DFT results

formula, space group, method, density-of-states mass of the electrons in HSE06 [mₑ]
orthorhombic MgSiN₂, -, "HSE06 with spin-orbit coupling where it matters, at 300 K", 0.37
barium titanium oxide (BaTi₂O₅), Pnma, "HSE06 with spin-orbit coupling where it matters, at 300 K", 2.39
Zn2In2O5, R3m, "HSE06 with spin-orbit coupling where it matters, at 300 K", 0.23
ZnBeGe2N4, Pmn21, "HSE06 with spin-orbit coupling where it matters, at 300 K", 0.28
titanium tin oxide (TiSnO₄), I4₁md, "HSE06 with spin-orbit coupling where it matters, at 300 K", 1.07
yttrium indium nitride (YInN₂), Pna2₁, "HSE06 with spin-orbit coupling where it matters, at 300 K", 0.37
LaScTeO₆, P3̄1c, "HSE06 with spin-orbit coupling where it matters, at 300 K", 0.83
powellite (CaMoO₄), -, "HSE06 with spin-orbit coupling where it matters, at 300 K", 2.81
Lu₃SbO₇, Cmcm, "HSE06 with spin-orbit coupling where it matters, at 300 K", 0.43
calcium platinum oxide (CaPt₃O₆), Cmmm, "HSE06 with spin-orbit coupling where it matters, at 300 K", 2.49
β-Y2Si2O7, C2/m, "HSE06 with spin-orbit coupling where it matters, at 300 K", 0.54
Sr₂Si₅N₈, Pmn2₁, "HSE06 with spin-orbit coupling where it matters, at 300 K", 0.84